{"formula": "reaction Rh(EtCp)(cod)* → Rh(cod)* + (EtCp)* on Rh(211) precovered with 11.2 H per nm²", "case": "1.78 nm² cell, cod: 1,5-cyclooctadiene", "xc": "harmonic transition-state theory on rev-vdW-DF2", "remark": "this method missed its lab check on clean surfaces' barriers; an adsorbate's ring lies on the surface, and has nearly left its metal; may be too fast, as any rise to the separated fragments isn't counted", "log10 kf(200 °C) in s⁻¹": 10.4, "log10 kf(300 °C) in s⁻¹": 10.9, "log10 kf(400 °C) in s⁻¹": 11.2}
{"formula": "reaction Ir(CH2CHCHCH2)(Cp)* → Ir(cyclo[CCHCHCHCH])(CH2CHCHCH2)* + H* on Ir(111) precovered with 7.4 O per nm²", "case": "1.61 nm² of surface per periodic cell", "xc": "harmonic transition-state theory on RPBE//rev-vdW-DF2", "remark": "may be too fast, as any rise to the separated fragments isn't counted; the reactant is unbound in this method, so this means little", "log10 kf(200 °C) in s⁻¹": 8.4, "log10 kf(300 °C) in s⁻¹": 9.3, "log10 kf(400 °C) in s⁻¹": 10.0}
{"formula": "the reaction HCOOH* → COOH* + H* on Mo(321) precovered with 5.4 I per nm²", "case": "1.11 nm² cell", "xc": "harmonic transition-state theory on r2SCAN+rVV10//rev-vdW-DF2", "remark": "the same calculation in rev-vdW-DF2 missed its lab check on clean surfaces' barriers; the layer rearranges into a higher form than its reference, and a lower one may exist; no saddle, as the path falls straight to the products", "log10 kf(200 °C) in s⁻¹": 10.3, "log10 kf(300 °C) in s⁻¹": 10.8, "log10 kf(400 °C) in s⁻¹": 11.1, "log10 of the reverse rate coefficient in s⁻¹ per surface site at 300 °C, for unit coverages of the reacting species": 4.8}
{"formula": "HCHO* → CH2* + O*, Al/Cu-terminated η2-CuAl(001), axes b < c < a", "xc": "harmonic transition-state theory on r2SCAN+rVV10//rev-vdW-DF2", "remark": "the same calculation in rev-vdW-DF2 missed its lab check on barriers", "log10 kf(200 °C) in s⁻¹": 3.4, "log10 kf(300 °C) in s⁻¹": 5.1, "log10 kf(400 °C) in s⁻¹": 6.4, "log10 of the reverse rate coefficient in s⁻¹ per surface site at 300 °C, for unit coverages of the reacting species": -1.0, "log10 of the reactive sticking coefficient at 300 °C": 0.0}
{"formula": "reaction Ru(acac)3* + O* → Ru(acac)2* + CH3C(O)2CHC(CH3)O* on Ru(10-15) precovered with 5.9 O per nm²", "case": "1.69 nm² cell, acac: acetylacetonate", "xc": "harmonic transition-state theory on optB88-vdW//rev-vdW-DF2", "remark": "the same calculation in rev-vdW-DF2 missed its lab check on clean surfaces' barriers; the layer rearranges into a higher form than its reference, and a lower one may exist; the search may have missed a lower arrangement of the layer; the barrier may be too low, as DFT didn't follow the whole path; DFT didn't follow the whole path; may be too fast, as any rise to the separated fragments isn't counted", "log10 of the site-normalized forward rate constant in s⁻¹ at unit coverages, 200 °C": -7.8, "log10 of the site-normalized forward rate constant in s⁻¹ at unit coverages, 300 °C": -4.3, "log10 of the site-normalized forward rate constant in s⁻¹ at unit coverages, 400 °C": -1.9}
{"formula": "AlH(CH3)2* → Al(CH3)2* + H* on Al/Ni-terminated NiAl(110) with 7.5 preadsorbed CH3 per nm²", "case": "0.94 nm² of surface per periodic cell", "xc": "harmonic transition-state theory on optB88-vdW//rev-vdW-DF2", "remark": "the same calculation in rev-vdW-DF2 missed its lab check on clean surfaces' barriers; the layer rearranges into a lower form than its reference; an adsorbed state may be short-lived; the layer has a lower arrangement that the search missed; counts from the reactant's rearranged layer; the top may be too high, as its layer is in a higher form than the reactant's", "log10 kf(200 °C) in s⁻¹": 10.4, "log10 kf(300 °C) in s⁻¹": 10.9, "log10 kf(400 °C) in s⁻¹": 11.2}